Q: What does ωB97X-V give for the RuCl4 + Si2H6 → RuHCl3 + SiH3SiH2Cl ligand-exchange transition state in the gas phase (reaction path with spin multiplicity 1)?
A: The Si···Cl separation in the nascent bond is 2.44 Å and the Mayer bond order between the bond-forming Si and Cl atoms is 0.51.

Task: estimate the optB88-vdW//rev-vdW-DF2 result for Hf/N-terminated HfN(100) with adsorbed Hf(HCl)(NH)Cl3 (remark: the same calculation in rev-vdW-DF2 missed its lab check; some starts fell apart, so it may be short-lived).
Answer: ΔEf [Hf(s), HCl(g), NH3(g), H2(g) reference] -10.00 eV